DFT results

## GaAl2B2N5 in R3m, No. 160, -2.4% uniaxial strain along [0001]
PBE results
mean transverse strain: 0.450 %